Calculated properties

Mo$_2$V$_2$S$_3$Te$_5$ [P3m1] / rVV10 / net magnetic moment μ 0.1 μ_B/atom
Ti2Cu3 [P4/nmm] / PBEsol+DMFT / highest long-lived on-site d-electron moment in the paramagnetic (PM) phase 0.363 μ_B / largest instantaneous d-shell magnetic moment 1.696 μ_B / quasiparticle mass enhancement 1.388
La$_4$Zn$_3$ [R-3] / PET-MAD-S 1.6 (machine-learned potential) / frequency of the lowest Γ-point optical mode (negative values denote imaginary frequencies) -59.62 cm-1
Mg$_4$LaAl$_3$ [P4/mmm] / HSE06 / stiffness matrix element C33 87.61 GPa / stiffness matrix element C44 32.71 GPa / ν (Hill average) 0.243 / isotropic aggregate V$_P$ 5.741 km s⁻¹ / polycrystalline transverse sound velocity 3.344 km s⁻¹ / Debye temperature from elastic constants 382.4 K
Mn$_2$Pd$_3$Ag$_4$Au$_2$ [C2/m], spins ferromagnetic / SCAN+rVV10 / near-Fermi-level density of states (DOS, window half-width ≈ 0.4 eV) 0.336 states/eV per atom / spin polarisation near the Fermi level -17.61 % / largest on-site spin moment 4.235 μ_B
PbHg$_5$S$_2$Te$_4$ [P3m1] / PET-OMat-S (machine-learned potential) (remark: without LO-TO splitting) / highest Γ-point phonon frequency 229 cm-1
sodium bismuth disulfide (NaBiS$_2$) [I4$_1$/amd] / GGA-PBEsol / mean atomic volume 23 Å³/atom
Sc$_3$Ag$_2$In [P4/mmm] / r²SCAN / near-Fermi-level density of states (DOS, window half-width ≈ 0.2 eV) 0.716 states/eV per atom / Hill shear modulus 36.96 GPa / isotropic Young's modulus in the Voigt–Reuss–Hill (VRH) scheme 96.61 GPa / stiffness matrix element C11 113.8 GPa / stiffness matrix element C12 64.78 GPa / stiffness matrix element C13 71.91 GPa
BaSrAgBi [F-43m], +2% biaxial strain in the (111) plane / LAK / energy difference ΔE with respect to the unstrained lattice 4.243 meV/atom / average of the two in-plane principal stresses (tension taken as positive) 0.951 GPa
4H(b)-tantalum(IV) selenide, -2.4% uniaxial strain along [11-20] / HSE06+D3(BJ) / near-Fermi-level density of states (DOS, window half-width ≈ 0.4 eV) 0.428 states/eV per atom
Li3NbSeTe3 [R3m] / MACE-MPA-0+D3(BJ) (machine-learned potential) / ΔE$_f$ -0.7 eV atom⁻¹
orthorhombic URe$_2$, +1% biaxial strain in the (001) plane / MACE-MPA-0 (machine-learned potential) / energy difference ΔE with respect to the unstrained lattice 3.548 meV/atom / average of the two in-plane principal stresses (tension taken as positive) 3.093 GPa